Simulation summary

beta-MoGe2, (100) plane strained biaxially by +2.4% by HSE -> density of states within about 0.2 eV of the Fermi level 0.103 states/eV per atom
AgPtAu6 (I4/mmm), at the lattice parameters of MgPtAu6 by r²SCAN -> density of states within about 0.2 eV of the Fermi level 0.333 states/eV per atom, shear modulus (Hill average) 23.19 GPa, Young's modulus (Hill average) 66.48 GPa, elastic constant C11 186.4 GPa, elastic constant C12 164.7 GPa, elastic constant C13 153.0 GPa
TaMoSi2C4 (P3m1) by r²SCAN -> density of states within about 0.2 eV of the Fermi level 0.397 states/eV per atom
ZrWSe2Te2 (P-3m1) by rev-vdW-DF2 -> density of states within about 0.2 eV of the Fermi level 0.511 states/eV per atom, shear modulus (Hill average) 24.37 GPa, Young's modulus (Hill average) 60.19 GPa, elastic constant C11 89.68 GPa, elastic constant C12 25.33 GPa, elastic constant C13 20.17 GPa
VFeCoPt (Pmmm) by WC (remark: doubtful) -> density of states within about 0.2 eV of the Fermi level 0.604 states/eV per atom, mean Fermi velocity 3.194 10⁵ m/s, spin polarisation near the Fermi level -50.49 %, largest spin moment on one atom 2.038 μB
CdSnSeTe, sheet, both in-plane lattice constants changed by -1% by LDA -> density of states within about 0.2 eV of the Fermi level 0.257 states/eV per atom, energy relative to the unstrained cell 1.160 meV/atom, mean in-plane stress, positive in tension -0.295 N/m
MnAl (P4/mmm), -2.25% uniaxial strain along [001] by PBEsol+SOC -> density of states within about 0.2 eV of the Fermi level 0.553 states/eV per atom, largest spin moment on one atom 2.240 μB, largest orbital moment on one atom, in size 0.031 μB; vs experiment: unstrained MnAl (τ, P4/mmm): ordered moment = 1.94 μB (for Mn)
Y3Ni4Zn2 (C2/m) by GGA-PBEsol -> density of states within about 0.2 eV of the Fermi level 0.568 states/eV per atom